MnSiP₂ (manganese silicon diphosphide) (I4̄2d) was studied in DFT-PBE, where its V/N equals 19 Å³/atom.
Within r²SCAN+U, MgNiF5 (P-1) is found to have a V/N of 14 Å³/atom.